Calculated properties

* defect complex of W_Ga and H near the interface of amorphous Al2O3 on amorphous InGa3Zn2O8, at a depth of 6.4 Å in amorphous InGa3Zn2O8 from interface 1: HSE06 (remark: one site in one model; includes a wider rearrangement of the stack; an unsure charge correction; not checked against measurements) binding energy (positive if bound) relative to interstitial H 5.5 Å into the amorphous InGa3Zn2O8 (Fermi level at the VBM of amorphous InGa3Zn2O8) 0.26 eV, binding energy (positive if bound) relative to interstitial H 5.5 Å into the amorphous InGa3Zn2O8 (Fermi level at mid-gap of amorphous InGa3Zn2O8) 0.26 eV, binding energy (positive if bound) relative to interstitial H 5.5 Å into the amorphous InGa3Zn2O8 (Fermi level at the CBM of amorphous InGa3Zn2O8) 0.47 eV